DFT-HSE06 run on Nb_ad on free-standing ML 2H-MoS2 finished: upper end of the range of stable charges = 2 e, most negative thermodynamically stable charge = 0.00 e
DD-RSH-CAM run on silicon carbodiimide nitride (Si2CN4) [Aea2], Si-site Cd (remark: a further charge may be stable) finished: q_max (stable charge states) = 4 e
DD-RSH-CAM run on zinc-blende ZnS [F-43m], interstitial Cu (remark: a lower state may be missing; this method missed its lab check) finished: q_max (stable charge states) = 1 e, minimum stable charge q_min = 0.00 e
DD-RSH-CAM run on ordered Ga0.75Al0.25P [P-43m], Al-site Ba, an ordered alloy (remark: a charge may not be stable; a further charge may be stable; this method missed its lab check) finished: q_max (stable charge states) = 1 e
r2SCAN with HSE06 band edges run on sellaite (magnesium difluoride), Mg-site Rh (remark: a further charge may be stable; the carriers may be the host's own; a charge may not be stable) finished: q_max (stable charge states) = 2 e
DD-RSH-CAM run on α-gallium sesquioxide [R-3c], O-site S (remark: a further charge may be stable) finished: q_max (stable charge states) = 6 e, minimum stable charge q_min = 0.00 e
DFT-HSE06 run on zircon-type ZrSiO4, Si-site Bi (remark: this method missed its lab check) finished: q_max (stable charge states) = 1 e, minimum stable charge q_min = -1 e
DFT-HSE06 run on boron nitride (BN) [F-43m], Ar interstitial (remark: the carriers may be the host's own; a lower state may be missing; this method missed its lab check) finished: q_max (stable charge states) = 2 e, minimum stable charge q_min = -2 e
DD-RSH-CAM run on wurtzite cadmium monosulfide, Cd-site Au (remark: a lower state may be missing; a further charge may be stable; this method missed its lab check) finished: q_max (stable charge states) = 2 e, minimum stable charge q_min = -1 e
DFT-HSE06 run on luzonite Ga0.75Al0.25As, Si interstitial, an ordered alloy (remark: a charge may not be stable; a lower state may be missing; the guest may have taken a host atom's site; a further charge may be stable; this method missed its lab check) finished: q_max (stable charge states) = 4 e
r2SCAN+rVV10 with HSE06 band edges run on Al2SbAs [P-4m2], Te on As's site, an ordered alloy (remark: a further charge may be stable; this method missed its lab check) finished: q_max (stable charge states) = 1 e, minimum stable charge q_min = 0.00 e
DFT-HSE06 run on orthorhombic Sb2Se3 [Pnma], Te on Se's site, on the 4c site with 3 Sb neighbours at a mean 2.87 Å (remark: a charge may not be stable; a further charge may be stable) finished: q_max (stable charge states) = 2 e, minimum stable charge q_min = 0.00 e
r2SCAN+rVV10 with HSE06 band edges run on ordered In0.75Al0.25As [P-43m], Pd interstitial, an ordered alloy (remark: a lower state may be missing) finished: q_max (stable charge states) = 1 e, minimum stable charge q_min = 0.00 e
r2SCAN with HSE06 band edges run on B-Nb2O5 [C2/c], As on O's site, on the 8f site with 2 Nb neighbours at a mean 1.94 Å (remark: a lower state may be missing; a further charge may be stable; this method missed its lab check) finished: q_max (stable charge states) = 7 e
r2SCAN with HSE06 band edges run on magnesium aluminium oxide spinel, Al-site Gd finished: q_max (stable charge states) = 1 e, minimum stable charge q_min = 0.00 e
DD-RSH-CAM run on gallium(III) antimonide (GaSb), Li interstitial (remark: a lower state may be missing; this method missed its lab check) finished: q_max (stable charge states) = 1 e, minimum stable charge q_min = 0.00 e